First-principles data

tungsten diselenide, W recoil, 2H, bonded to 6 Se, 150-atom periodic cell, 0 K, lattice optimised with r2SCAN+rVV10, four-index PKA direction [1 -0.71 -0.29 -0.73], 24° from the closest bond, path 1.0 Å from the Se atom lying 2.3 Å ahead by r²SCAN molecular dynamics → farthest excursion of the struck atom (after a recoil of 6.91 eV) 0.81 Å, farthest excursion of the struck atom (after a recoil of 11.9 eV) 1.18 Å, farthest excursion of the struck atom (after a recoil of 17.2 eV) 2.63 Å, farthest excursion of the struck atom (after a recoil of 20.6 eV) 3.09 Å, farthest excursion of the struck atom (after a recoil of 24.8 eV) 4.26 Å, farthest excursion of the struck atom (after a recoil of 27.1 eV) 4.27 Å
WS2, recoiling W atom, 2H polytype, bonded to 6 S, 150-atom cell at 0 K, at r2SCAN+rVV10's lattice, kicked along [-1 0.5 0.5 0.29], 24° from pointing at a bonded neighbour, on a line that passes 1.0 Å from the S atom 2.2 Å ahead by r²SCAN molecular dynamics → farthest excursion of the struck atom (after a recoil of 6.91 eV) 0.87 Å, farthest excursion of the struck atom (after a recoil of 11.9 eV) 1.57 Å, farthest excursion of the struck atom (after a recoil of 14.3 eV) 2.06 Å, farthest excursion of the struck atom (after a recoil of 17.2 eV) 2.62 Å, farthest excursion of the struck atom (after a recoil of 18.8 eV) 2.90 Å, farthest excursion of the struck atom (after a recoil of 20.6 eV) 3.39 Å
cubic aluminum antimonide [F-43m], Sb recoil, PKA coordinated by 4 Al, 144-atom supercell, 0 K, recoil direction [-0.2 -1 -0.57], 29° from the direction to a bonded neighbor, impact parameter 1.3 Å with the Al atom 2.3 Å ahead by r²SCAN molecular dynamics → farthest excursion of the struck atom (after a recoil of 17.2 eV) 3.58 Å